β-gallium sesquioxide, N_O, neutral defect with 1 unpaired electron on the three-coordinate oxygen site (two bonds to tetrahedral gallium), at 1×10²⁰ cm⁻³ by r2SCAN + T-matrix and Boltzmann transport (remark: this method missed its lab check; leaves out scattering by the defect's spin or reorientation; the longest shear waves are probably too slow) → average rate of phonon scattering by defects at 1 THz from bond-stiffness changes alone 0.024 ns⁻¹
zinc-blende InAs (F-43m), Fe on In's site by DD-RSH-CAM → distance between Fe and its nearest neighbor As in the 0 charge state 2.49 Å, off-center displacement of Fe (charge state 0) 0.04 Å, distance between Fe and its nearest neighbor As in the -1 charge state 2.53 Å, off-center displacement of Fe (charge state -1) 0.06 Å
the reaction N2H4* → 2 NH2* on Ru(0001) precovered with 1.9 (EtCp) per nm², 1.59 nm² cell by optB88-vdW//rev-vdW-DF2 (remark: the same calculation in rev-vdW-DF2 missed its lab check on clean surfaces' barriers; any barrier to entering the layer is left out) → apparent activation barrier, referenced to the gas-phase reactant -0.85 eV
amorphous SiO2 surface with 4.1 fluorine atoms per square nanometer, etch step (*O)SiF3 + COF2(g) → *OCOF + SiF4(g) (COF2 breaking the last Si-O back bond; once the site has reacted with 1 HF), initial coordination shell of the reacting Si: 3 F at 1.56, 1.57 and 1.57 Å plus 1 O at 1.61 Å, scissile bond 1.61 Å, supercell area 1.45 nm² by transition-state theory on rev-vdW-DF2//r2SCAN+rVV10 (remark: r2SCAN+rVV10 missed its lab check on barriers; one patch of a glass that a learned potential made; one site of one small amorphous model; the surface is metastable, as it has a lower form) → log10 of the reaction rate per free site in s⁻¹ from the gas phase at 1 Torr and 25 °C -19.1, log10 of the reaction rate per free site in s⁻¹ from the gas phase at 1 Torr and 250 °C -10.9, log10 of the reaction rate per free site in s⁻¹ from the gas phase at 1 Torr and 600 °C -6.3, log10 of the forward rate constant (s⁻¹) at 25 °C, starting from the adsorbed reactant -11.1, log10 of the forward rate constant (s⁻¹) at 250 °C, starting from the adsorbed reactant -2.0
amorphous InGa3Zn2O8 capped with amorphous Al2O3, O atom (bonded to 1 H at 0.98 Å, 1 Al at 1.84 Å and 1 Ga at 1.88 Å; bonded to the added H; 0.2 Å into the amorphous InGa3Zn2O8 from the interface) at an O vacancy with added 2 H (charge +4; 0.7 Å into the amorphous InGa3Zn2O8 from the interface) in a stack by HSE06 ΔSCF (remark: atoms' shifts narrowly missed their lab check; one small model of the interface; includes a wider rearrangement of the stack; the passivant doesn't stay bonded at the defect) → XPS binding-energy shift of O 1s from the same atom's defect-free value 2.77 eV
NH3 adsorbed on N/Ti-terminated TiN(100) by rev-vdW-DF2 (remark: this method missed its lab check on binding energies) → harmonic Gibbs free energy of adsorption at 10 Pa and 200 °C 0.26 eV, harmonic Gibbs free energy of adsorption at 10 Pa and 300 °C 0.47 eV, harmonic Gibbs free energy of adsorption at 10 Pa and 400 °C 0.68 eV
bare tungsten(110), reaction Hf(MeCp)2Me(OMe) → Hf(MeCp)2(OMe)* + Me* (Hf(MeCp)2Me(OMe) = methoxo(methyl)bis(methylcyclopentadienyl)hafnium), supercell area of 1.13 nm² by RPBE//r2SCAN+rVV10 (remark: r2SCAN+rVV10 missed its lab check on barriers; a lower path may exist; crowded by its periodic images; the adsorbed molecule has a nearly broken bond; the saddle may be that of another motion) → activation energy from the adsorbed state -0.03 eV
bromine adatom on a clean copper (111) surface, surface concentration 1.14E14 cm-2 by vdW-DF2 (remark: the same calculation in r2SCAN+rVV10 missed its lab check) → ΔE_ads (negative means binding) -2.62 eV, Ead referenced to 0.5 Br2 -1.57 eV
hexagonal gallium mononitride, K_Ga, charge -2, defect conc. 1E20 cm-3, w/o free-carrier scattering by PBEsol (partly with r2SCAN force constants) + T-matrix and Boltzmann transport (remark: the same calculation in r2SCAN missed its lab check on dopants that give free carriers; the defect's scattering is probably a little low) → mode-averaged phonon-defect scattering rate at ν = 1 THz 0.36 ns⁻¹, mode-averaged phonon-defect scattering rate at ν = 1.5 THz 2.0 ns⁻¹, mode-averaged phonon-defect scattering rate at ν = 2 THz 8.8 ns⁻¹, mode-averaged phonon-defect scattering rate at ν = 3 THz 160 ns⁻¹, mode-averaged phonon-defect scattering rate at ν = 4 THz 86 ns⁻¹, mode-averaged phonon-defect scattering rate at ν = 6 THz 56 ns⁻¹
two-dimensional SnSe monolayer with the SnS-type lattice, subjected to -2% biaxial strain, after structural optimization of a polar input geometry by DFT-r2SCAN (remark: not checked against measurements) → VBM relative to the vacuum level above -4.524 eV, conduction band minimum relative to the top vacuum level -3.284 eV
bixbyite diindium trioxide (Ia-3), (C_O + C_O) complex, ground-state configuration in each charge state by DD-r2SCAN (remark: not checked against measurements) → relaxation volume in charge state +2 with the Fermi level at the valence band maximum 10.3 Å³, relaxation volume in charge state +2 with the Fermi level at the conduction band minimum 21.7 Å³, lower bound over defect orientations of the formation energy change per unit tensile biaxial strain in the (001) plane, charge +2, Fermi level at VBM -212 meV/%, upper bound over defect orientations of the formation energy change per unit tensile biaxial strain in the (001) plane, charge +2, Fermi level at VBM -5 meV/%, strain derivative of the defect formation energy for uniaxial stress along [110] (tensile strain positive), charge state +2, EF at the VBM, minimum over defect orientations -73 meV/%, maximum strain derivative of the defect formation energy over orientations, uniaxial tension along [110], charge state +2, Fermi level at the VBM 35 meV/%
In–Sb bond oxidation in In(OH)2(H2O)-SbH2 (InSb cluster model) by aqueous Br2, 3 further explicit waters, etchant at 1 mol/L by ωB97M-V/C-PCM//B3LYP-D4 (remark: this method missed its lab check; includes the metal's uptake of water; the metal may hold too few waters) → Gibbs free energy of the reactant complex relative to the separated reactants at 25 °C 27.6 kJ mol⁻¹, ΔGPC relative to isolated reactants (T = 25 °C) -284.1 kJ mol⁻¹
Al/Ir-terminated IrAl(110) with adsorbed PF3 by detailed balance with unit sticking on RPBE//rev-vdW-DF2 (remark: the same calculation in rev-vdW-DF2 missed its lab check on binding energies) → base-10 logarithm of the desorption rate constant in s⁻¹ at 200 °C 2.5, base-10 logarithm of the desorption rate constant in s⁻¹ at 300 °C 4.9, base-10 logarithm of the desorption rate constant in s⁻¹ at 400 °C 6.6
aqueous [Ga(CHN4)(H2O)5]²⁺, octahedral, singlet, ligand bound by 1 ring N; ligand, in any protonation state: tetrazolate by B3LYP-D4/C-PCM with no outer waters → Ga–N(ring) bond length 1.983 Å, shortest Ga–Ow bond distance 2.006 Å, longest Ga–OH2 bond length 2.025 Å
dissociation of adsorbed CH3C into adsorbed CH2C and H on Si/Ti-terminated C54 TiSi2(131) (a < b < c setting) by rev-vdW-DF2 (remark: this method missed its lab check) → activation barrier relative to the adsorbed reactant 0.55 eV
an isolated pair of neutral Ni and Pb atoms, lowest electronic state found, classical scattering by the repulsive part of the potential, by centre-of-mass energy by scalar-relativistic LDA (remark: not checked against measurements) → momentum-transport cross section for collisions at 100 eV 4.64 Å², momentum-transport cross section for collisions at 300 eV 3.01 Å², momentum-transport cross section for collisions at 1000 eV 1.69 Å², momentum-transport cross section for collisions at 3000 eV 0.942 Å²